DFT results

1. MgSe (P42/mnm): r2SCAN meta-GGA length of lattice vector a 7.164 Å, length of lattice vector c 4.271 Å, density 3.129 g/cm³, average distance from each atom to its closest neighbor 2.555 Å, Mg–neighbour distance averaged over the 4 closest atoms 2.574 Å [lab value: MgSe (cubic): density = 4.2 g/cm³]
2. HfGeS (P4/nmm, No. 129): PET-OMAD-S (machine-learned potential) bulk modulus B0 132 GPa
3. Nb-Ni compound NbNi (P4/mmm, No. 123): HSE06 hybrid DFT stiffness matrix element C44 106.6 GPa
4. Ta3NbAs2P2 (Cm, No. 8): r2SCAN meta-GGA density 10.60 g/cm³, average distance from each atom to its closest neighbor 2.548 Å, length of lattice vector a 12.05 Å, unit-cell parameter b 3.384 Å, length of lattice vector c 6.782 Å, angle β between the conventional lattice vectors a and c 106.2 deg
5. AsNbO4 (I4_1/a, No. 88): r2SCAN meta-GGA volume 11.2 Å³/atom
6. RbKO (rubidium potassium oxide) (R-3m, No. 166): r2SCAN meta-GGA volume 23.7 Å³/atom
7. Ti-Ta-Mo-Al compound TiTaMoAl (F-43m, No. 216): SOGGA (remark: doubtful: the average over energy may be far from the value at the Fermi level itself, and can even change the other way) DOS within ~0.2 eV of EF 0.351 states/eV per atom
8. Sc2CdSi2 (P4/mbm): r2SCAN meta-GGA volume 18.5 Å³/atom
9. FrLiHgS2 (francium lithium mercury sulfide) (I-4m2, No. 119): r²SCAN+D3(BJ) average electron effective mass 0.21 mₑ
10. PNO2F6 (Cmmm), at 0.5 GPa: HSE06+D3 (remark: without LO-TO splitting) highest Γ-point phonon frequency 2606 cm^-1
11. PbGe8Si3 (P3m1), at 4 GPa: MS2 volume 22.2 Å³/atom
12. W-Ti compound W2Ti (Cmcm, No. 63): TASK calculated energy band gap 0.00 eV
13. Mg2AgGaS4 (I-42m): PET-MAD-S 1.6 (machine-learned potential) G_Hill 20.30 GPa, Hill-averaged Young's modulus 54.78 GPa, stiffness matrix element C11 78.49 GPa, stiffness matrix element C12 53.41 GPa, stiffness matrix element C13 52.39 GPa, stiffness matrix element C33 72.27 GPa
14. ScSe (P-6m2): HSE12+SOC calculated energy band gap 0.00 eV
15. CsSrInCl6 (cesium strontium indium chloride) (P312, No. 149): optB88-vdW bulk modulus B0 13 GPa
16. Na2HgSiS3Se (Cm, No. 8): DFT (PBEsol) formation energy -0.76 eV per atom